First-principles data

amorphous InGaZnO₄, O atom (bonded to 1 In, 1 Ga and 2 Zn; 3.68 Å from the defect) at an O vacancy (charge +2; the missing O was bonded to 2 In and 1 Zn; nearest metals Zn at 2.0 Å, In at 2.1 Å, In at 2.3 Å, Zn at 2.7 Å and Zn at 3.1 Å) by HSE06 on r²SCAN geometries (remark: such values missed their lab check; a learned potential made the glass; the sign means little, as η is near 1) → ¹⁷O quadrupolar coupling constant C_Q 2.39 MHz